DFT results

Task: estimate the CCSD(T)//PBE0-D3(BJ) result for the gas-phase reaction HfCp(OEt)3 → HfCp(OEt)2 + OEt (remark: not checked against measurements).
Answer: bond dissociation enthalpy at 298 K 479.1 kJ/mol

Q: What does r2SCAN+rVV10 give for bismuth-doped tetragonal Hf0.5Zr0.5O2 (space group P42/nmc) with Bi on 12.5% of its cation sites and compensating vacancies on 3.12% of its O sites (no applied stress, one SQS realization with cell contents Hf14Zr14Bi4O62) (remark: this method missed its lab check; the tetragonal cell is distorted, and is tetragonal only on average)?
A: The mean static permittivity (at fixed strain) is 37.3, the lowest principal static permittivity (at fixed strain) is 23.3, the middle principal static permittivity (at fixed strain) is 37.5 and the highest principal static permittivity (at fixed strain) is 51.3.

Task: estimate the scalar-relativistic ωB97M-V result for an isolated neutral Br–Sn atom pair (state: lowest found, energy reference: free atoms) (remark: not checked against measurements).
Answer: interaction energy (0.7 Å apart) 871.9 eV, interaction energy (0.8 Å apart) 532.7 eV, interaction energy (0.9 Å apart) 326.3 eV, interaction energy (1 Å apart) 204.7 eV, interaction energy (1.1 Å apart) 132.1 eV and interaction energy (1.2 Å apart) 87.07 eV

Task: estimate the r2SCAN meta-GGA result for a Ga atom (bonded to 4 O; 2.89 Å from the defect) at an O vacancy (charge 0; the missing O was bonded to 3 In and 1 Ga; nearest metals In at 1.9 Å, In at 2.0 Å, In at 2.5 Å, Ga at 2.5 Å and Ga at 2.9 Å) in amorphous InGaZnO4 (a-InGaZnO4) (remark: such values missed their lab check; a learned potential made the glass).
Answer: quadrupole coupling C_Q of ⁷¹Ga -11.2 MHz and field-gradient asymmetry η 0.69

Q: What does ωB97M-V/SMD//B3LYP-D4 give for the aqueous oxidation of the Si-Si bond of Si(SiH3)(NH2)(OH)-SiH3 (a cluster model of silicon with nitrogen) by peracetic acid (with 3 extra water molecules treated explicitly, 1 mol L⁻¹ etchant, oxidation via a multistep mechanism) (remark: this method missed its lab check)?
A: The Gibbs energy barrier at 25 °C (largest rise from the reactants or any minimum reached first) is 42.3 kJ/mol, the log10 of the Eyring rate per bond in s⁻¹ (25 °C, 1 mol/L of etchant) is 5.4 and the log10 of the second-order Eyring rate constant per bond in L mol⁻¹ s⁻¹ (25 °C, dilute limit) is 5.4.

Q: What does ωB97M-V/SMD//B3LYP-D4 with no outer waters give for the aqueous conversion of [Sc(NH3)(H2O)7]³⁺ (square antiprismatic, singlet) to [Sc(NH3)(H2O)6]³⁺ (capped trigonal prismatic, singlet) (balanced by liquid water) (remark: not checked against measurements)?
A: The standard Gibbs energy change at 25 °C is -6.4 kJ/mol.

Q: What does PBE0-D3(BJ) give for gaseous WO2?
A: The W-O distance (centre to ligand) is 1.678 Å, the intrinsic atomic orbital charge on the central W is 1.04 e and the Bader charge on the central W is 1.71 e.

Q: What does HSE06 on r2SCAN geometries give for the I2 stacking fault on (0001) in GaAs (P6_3mc) (with a periodicity of 53 Å)?
A: The computed band gap without the fault is 1.354 eV.

Task: estimate the ωB97X-D3(BJ) result for gaseous Co(CO)2⁺ (triplet, cation of: dicarbonylcobalt).
Answer: Co-C distance (center to ligand) 1.951 Å and C-Co-C angle 180 degrees

Q: What does TASK on r2SCAN geometries give for diamond-structure Ge (Fd-3m) in which N replaces 0.463% of the atoms (N_N = 2.0×10²⁰ cm⁻³) (periodic dopants in the neutral charge state, undoped r2SCAN lattice vectors, spin-orbit effects omitted, bottom of the conduction band taken at L) (remark: not checked against measurements; the band edge that is followed isn't the host's outermost in this method)?
A: The computed band gap of the undoped host is 0.786 eV.

Task: estimate the r2SCAN+rVV10 result for the reaction O-SiMe3* + NH3 → O-H* + SiMe3(NH2) (inhibitor's displacement; following O-H* + SiMe3(NMe2) → O-SiMe3* + HNMe2; the grafted Si is bonded to one O of the surface) on hydroxyl-covered α-Al2O3(0001) surface bearing 15.3 bridging OH groups nm⁻² (1.37 nm² surface cell) (remark: not checked against measurements).
Answer: adsorption energy before reaction (negative if bound) -0.50 eV, reaction energy (from the separated reactants to the separated products) 0.58 eV, reaction energy (from the separated reactants to the adsorbed products, before desorption) -0.16 eV and desorption energy of the gaseous product 0.74 eV

Q: What does HISS give for the molecular O2 interstitial defect in amorphous GaZnO (Ga/Zn = 1/5) (at a site next to a void, relaxing in charge state 0 to triplet O2 with one O–Zn bond of 2.49 Å and the other O not bonded to any metal) (remark: a learned potential made the glass; not checked against measurements, and a related check on crystals missed; one site in one model)?
A: The effective correlation energy U is 0.06 eV.

Task: estimate the detailed balance with unit sticking on optB88-vdW//rev-vdW-DF2 result for atomic Cl adsorbed on Ru/Si-terminated CsCl-type RuSi(110) (remark: the same calculation in rev-vdW-DF2 missed its lab check on binding energies).
Answer: log10 of the desorption rate constant in s⁻¹ (200 °C) -17.5, log10 of the desorption rate constant in s⁻¹ (300 °C) -12.0 and log10 of the desorption rate constant in s⁻¹ (400 °C) -8.2

Task: estimate the rev-vdW-DF2 result for the band of the O-H stretch of OH bonded to Ga (one mode per cell) at the reacting site after the step H2O(g) → OH* + H* (at an adatom and the nearest rest atom (bare Ga and bare Ga)) on clean GaN(0001)-2×2 with Ga adatoms (cell area 1.0 nm²) (remark: the product may have lower forms).
Answer: harmonic wavenumber 3627 cm-1

Task: estimate the DFT-LDA result for perovskite SrTiO3 with 1 La for Sr and 1 Li for Sr in 8 formula units (lowest arrangement found, stress-free, space group Amm2, pseudocubic axes a ≤ b ≤ c) (remark: not checked against measurements; omits the quantum motion that keeps real SrTiO3 non-polar; includes local shifts around the defects).
Answer: mean polar displacement of Ti along a 0.000 Å, mean polar displacement of Ti along b 0.082 Å and mean polar displacement of Ti along c 0.082 Å

Q: What does DD-r2SCAN give for a vacancy on the boron sublattice in zinc blende BAs (spin state with total moment 3 μB for defect charge 0 and 2 μB for defect charge -1) (remark: the spin is unsure; from an extrapolated curve; such barriers missed their lab check, and real ones can be far lower)?
A: The classical capture barrier from the configuration-coordinate curves (electron capture at charge 0) is 2.23 eV and the classical capture barrier from the configuration-coordinate curves (hole capture at charge -1) is 0.49 eV.